DFT results

According to DFT (PBEsol), hexagonal magnesium rhodium silicide (Mg$_{2}$RhSi) (P6$_{3}$/mmc) has an enthalpy of formation of -0.57 eV atom⁻¹.
According to PET-OMat-S (machine-learned potential), monoclinic Fe-Co compound FeCo$_{8}$ (C2/m) has a volume of 11.0 Å3/atom.
According to DFT (r2SCAN), the (110) orthorhombic Hf$_{2}$ZrCoCu$_{2}$Al$_{3}$ surface (Amm2) (7.5 Å thick film) has an average nearest-neighbour interatomic distance of 2.510 Å, an extent of the slab's atomic coordinates along the surface normal of 6.742 Å and a shortest interatomic distance d$_{min}$ of 2.430 Å.
According to DFT (PBEsol), a neutral Al vacancy (8-fold site) in RuCo2Al3 (P4/mmm) (24-atom cell, from the pure elements) (remark: doubtful) has an E$_{form}$ of 4.03 eV.
According to HISS, rhombohedral aluminum indium arsenide (AlIn$_{8}$As$_{9}$) (R3m) (two solute atoms far from each other) (remark: doubtful: it includes the strain energy of another functional's geometry) has a pair interaction energy E$_{int}$ (negative values indicate attraction) of -0.054 eV.
According to DFT (PBEsol), a neutral Mg vacancy (6-fold site) in Mg2Pd (I41/amd) (48-atom cell) has a near-Fermi-level density of states (DOS, window half-width ≈ 0.4 eV) of 0.391 states/eV per atom.
According to hybrid DFT (HSE06), germanium incorporated on the phosphorus sublattice in tetragonal InAlPAs (P$\bar{4}$m2) (on 1 of 8 sublattice sites) has a theoretical largest gap near E$_{F}$ of 1.385 eV and a theoretical E$_{LUMO}$ − E$_{HOMO}$ of 0.000 eV.
At the DFT (r2SCAN) level, monoclinic barium strontium platinum oxide (BaSrPtO$_{3}$) (C2/m) (remark: doubtful) shows a conduction-band effective mass of 0.41 m_e.
According to TM, Nb$_{4}$AlC$_{3}$ MAX phase has a near-Fermi-level density of states (DOS, window half-width ≈ 0.4 eV) of 0.322 states/eV per atom.
According to WC, the (100) monoclinic K$_{2}$MgGeS$_{4}$ surface (C2) (3.5 Å thick film) has an ionization potential (IP) of 5.27 eV.
At the GAM level, the (11-20) surface of Sc4IrCoNi2 (R-3m) (4.4 Å film) shows a work function φ of 3.23 eV.
At the r2SCAN+D3(BJ) level, vanadium incorporated on the titanium sublattice in monoclinic HfTiSe$_{3}$Te (P2$_{1}$/m) (on 1 of 4 sublattice sites) (remark: doubtful: the average over energy may be far from the value at the Fermi level itself, and can even change the other way) shows a near-Fermi-level density of states (DOS, window half-width ≈ 0.4 eV) of 0.276 states/eV per atom.
According to hybrid DFT (HSE06), the (110) tetragonal Mn-Co-Ni compound Mn$_{4}$Co$_{3}$Ni surface (P4/mmm) (4.0 Å thick film) has a near-Fermi-level density of states (DOS, window half-width ≈ 0.2 eV) of 0.266 states/eV per atom, a spin polarization P close to the Fermi level of 8.22 % and a max. atomic spin moment m$_{s}$ of 4.300 Bohr magnetons.
According to WC, Ga substituting for Zn (site 2 of 2) in MgZn7O8 (I-4m2) (1 in 14) has a theoretical largest gap near E$_{F}$ of 0.805 eV and a theoretical E$_{LUMO}$ − E$_{HOMO}$ of 0.000 eV.
According to DFT (r2SCAN), oxygen incorporated on the nitrogen sublattice (next to 2 Ti and 4 Zr) in monoclinic zirconium titanium nitride (Zr$_{3}$TiN$_{4}$) (C2/m) (6.25% O doping) has a cell parameter a of 10.59 Å, a b-axis length of 3.195 Å, a cell length c of 5.521 Å, a mean distance between the dopant and its 6 nearest neighbours of 2.352 Å and a relative change in volume per atom of 0.218 %.
According to DFT (r2SCAN), a neutral Ba vacancy in Ba2AgGa4Ge3 (P-4m2) (30-atom cell) has a mean radial displacement of the defect's first coordination shell (positive outward) of -0.053 Å and a displacement d$_{max}$ of the most displaced host atom of 0.129 Å.
At the DFT (r2SCAN) level, orthorhombic Sc$_{3}$Hf$_{2}$ZrRu$_{3}$Ir$_{3}$ (Imm2) shows a Hf–neighbour distance averaged over the 8 closest atoms of 2.792 Å.
According to r2SCAN+SOC, the (100) surface of Ag4Al5 (P-1) (16.1 Å film) has a near-Fermi-level density of states (DOS, window half-width ≈ 0.2 eV) of 0.284 states/eV per atom.
According to SOGGA, monoclinic TaSn$_{3}$S$_{4}$Se$_{4}$ (P2/m) has a near-Fermi-level density of states (DOS, window half-width ≈ 0.4 eV) of 0.180 states/eV per atom.
According to SevenNet-0 (machine-learned potential), In2SiO5 (P-1) has a Hill-averaged shear modulus G$_{H}$ of 53.36 GPa, a Hill-averaged Young's modulus of 138.8 GPa and a Poisson's ratio (Voigt–Reuss–Hill average) of 0.301.
At the hybrid DFT (HSE06) level, copper incorporated on the calcium sublattice in orthorhombic calcium orthostannate (Ca$_{2}$SnO$_{4}$) (Pbam) (on 1 of 8 sublattice sites) shows a theoretical largest gap near E$_{F}$ of 3.812 eV, a theoretical E$_{LUMO}$ − E$_{HOMO}$ of 3.812 eV, a total spin moment m$_{s}$ of the cell of 1 Bohr magnetons and a max. atomic spin moment m$_{s}$ of 0.744 Bohr magnetons. As measured, undoped Ca2SnO4 (Pbam) has a band gap of 5.05 eV.
According to TM, monoclinic Sn$_{4}$PtS$_{9}$Se (Cm) (remark: doubtful: it includes the strain energy of another functional's geometry) has an enthalpy of formation of -0.54 eV atom⁻¹.
According to hybrid DFT (HSE06), a film with its surfaces parallel to the (11$\bar{2}$0) planes of Sr-Ag-Cu compound SrAgCu (thickness ≈ 11 Å, Pd substituted for the outermost Ag) (remark: doubtful) has a near-Fermi-level density of states (DOS, window half-width ≈ 0.2 eV) of 0.292 states/eV per atom.
According to DFT (r2SCAN), the (110) surface plane of orthorhombic copper molybdate (CuMoO$_{4}$) (Cmcm) (9.6 Å thick film) (remark: doubtful: the cells may be in different spin or electronic states, so their differences needn't come from the stated change) has an ionization potential (IP) of 5.37 eV.
According to r2SCAN+rVV10, Cl substituting for O (site 2 of 2) in ReO2F3 (P21/c) (1 in 16) has a theoretical largest gap near E$_{F}$ of 1.947 eV and a theoretical E$_{LUMO}$ − E$_{HOMO}$ of 1.313 eV.
According to DFT (r2SCAN), a neutral vacant silicon site in monoclinic barium thiosilicate (Ba$_{2}$SiS$_{4}$) (P2$_{1}$/m) (simulation box of 28 atoms) has a mean radial displacement of the defect's first coordination shell (positive outward) of -0.312 Å and a displacement d$_{max}$ of the most displaced host atom of 1.515 Å.
At the hybrid DFT (HSE06) level, monoclinic Pb$_{8}$Cd$_{2}$TeS$_{3}$Se$_{6}$ (Pm) (remark: doubtful: it includes the strain energy of another functional's geometry) shows a ΔH$_{mix}$ relative to Pb$_{4}$CdS$_{2}$Se$_{3}$ (R3m) and Pb$_{4}$CdTe$_{2}$Se$_{3}$ (R3m) of 9.160 meV/atom.
At the DFT (PBEsol) level, the (110) surface of BaSiF6 (Fm-3m) (6.0 Å film) shows an ionization potential (IP) of 7.93 eV.
According to hybrid DFT (HSE06), the (11-20) surface of Ti4N3 (R-3m) (5.9 Å film) has a near-Fermi-level density of states (DOS, window half-width ≈ 0.2 eV) of 0.493 states/eV per atom.
According to hybrid DFT (HSE06), tetragonal Hf-Pd-In compound HfPd$_{4}$In$_{3}$ (I4/mmm) has a theoretical energy gap of 0.00 eV.
According to DFT (r2SCAN), Li substituting for Zn (next to 4 Au and 4 Rh) in Rh3AuZn4 (Pmmm) (1 in 16) has a cell parameter a of 3.104 Å, a b-axis length of 4.192 Å, a cell length c of 8.413 Å, a mean distance between the dopant and its 8 nearest neighbours of 2.591 Å and a relative change in volume per atom of -0.636 %.
At the r2SCAN+rVV10 level, iron incorporated on the iridium sublattice in D019 WIr$_{3}$ (on 1 of 18 sublattice sites) shows a near-Fermi-level density of states (DOS, window half-width ≈ 0.4 eV) of 0.516 states/eV per atom, a spin polarization P close to the Fermi level of 3.13 %, a total spin moment m$_{s}$ of the cell of 1.499 Bohr magnetons and a max. atomic spin moment m$_{s}$ of 2.389 Bohr magnetons.